First-principles data

Task: estimate the r2SCAN result for SrGa2O4 (P21).
Answer: ρ$_{calc}$ 4.77 g/cm³, formation energy ΔE$_{cp}$ relative to the most competing phases 7 meV per atom and E$_{coh}$ 5.14 eV/atom

Task: estimate the r2SCAN+rVV10 result for Tl$_3$(HSeO$_3$)(SeO$_4$)·2H$_2$O (P1).
Answer: ρ$_{calc}$ 5.61 g/cm³, formation energy ΔE$_{cp}$ relative to the most competing phases 26 meV per atom and E$_{coh}$ 3.57 eV/atom

Q: What does PBEsol give for Lu2 Mg1 Os1 (P4/mmm)?
A: The ρ$_{calc}$ is 10.66 g/cm³ and the total DOS at the Fermi energy is 0.43 per eV per atom.

Q: What does r2SCAN give for Br2 Cl1 K1 O2 (C2)?
A: The ρ$_{calc}$ is 2.58 g/cm³, the formation energy ΔE$_{cp}$ relative to the most competing phases is 273 meV per atom and the E$_{coh}$ is 2.23 eV/atom.

Q: What does r2SCAN give for Na1 Se4 Ta2 (Imm2)?
A: The ρ$_{calc}$ is 7.19 g/cm³, the E$_{coh}$ is 4.94 eV/atom and the total DOS at the Fermi energy is 0.45 per eV per atom.

Q: What does r2SCAN give for H1 K2 Nb1 O4 (Cm)?
A: The ρ$_{calc}$ is 3.63 g/cm³ and the E$_{coh}$ is 4.99 eV/atom.

Q: What does r2SCAN give for InTiTaO6 (P42nm)?
A: The ρ$_{calc}$ is 6.98 g/cm³ and the E$_{coh}$ is 6.38 eV/atom.

Task: estimate the r2SCAN result for Pa1 Ru1 Sn1 (Pnma).
Answer: ρ$_{calc}$ 11.29 g/cm³, E$_{coh}$ 5.85 eV/atom and total DOS at the Fermi energy 0.891 per eV per atom

Q: What does r2SCAN give for Cd1 In1 Li1 O3 (C2/c)?
A: The ρ$_{calc}$ is 6.71 g/cm³, the formation energy ΔE$_{cp}$ relative to the most competing phases is 31 meV per atom and the E$_{coh}$ is 3.95 eV/atom.

Task: estimate the r2SCAN+rVV10 result for Ca1 Mg1 P4 Si2 (C2).
Answer: ρ$_{calc}$ 2.44 g/cm³ and E$_{coh}$ 4.09 eV/atom

Task: estimate the r2SCAN result for O4 Po1 Th1 (I4$_1$/a).
Answer: ρ$_{calc}$ 9.83 g/cm³ and E$_{coh}$ 5.83 eV/atom

Task: estimate the r2SCAN+rVV10 result for BaHSBr (P63mc).
Answer: ρ$_{calc}$ 3.59 g/cm³ and E$_{coh}$ 3.90 eV/atom

Task: estimate the r2SCAN+rVV10 result for fluorite-type CuAl$_2$.
Answer: ρ$_{calc}$ 4.16 g/cm³, formation energy ΔE$_{cp}$ relative to the most competing phases -43 meV per atom, E$_{coh}$ 4.07 eV/atom and total DOS at the Fermi energy 0.27 per eV per atom
As measured, CuAl2 (khatyrkite, I4/mcm) has a density of 4.42 g/cm³ (calculated from X-ray cell, natural crystal with minor Zn).

Task: estimate the r2SCAN+U result for Ba2 Co1 Cr1 O6 (Fm$\bar{3}$m).
Answer: ρ$_{calc}$ 6.43 g/cm³ and formation energy ΔE$_{cp}$ relative to the most competing phases 152 meV per atom

Task: estimate the r2SCAN result for Cu1 Hf1 Li1 S3 (Cmc2$_1$).
Answer: ρ$_{calc}$ 5.12 g/cm³, formation energy ΔE$_{cp}$ relative to the most competing phases 9 meV per atom and E$_{coh}$ 4.82 eV/atom

Q: What does r2SCAN give for KNO3 (P6322)?
A: The ρ$_{calc}$ is 1.94 g/cm³, the formation energy ΔE$_{cp}$ relative to the most competing phases is 28 meV per atom and the E$_{coh}$ is 3.86 eV/atom.
In the lab, KNO3 (Pnma) shows a cohesive energy of 1804.1 kJ/mol, or 3.7396 eV per atom (298 K). In the lab, KNO3 (saltpeter, Pnma) shows a density of 2.11 g/cm³ (283.8 K).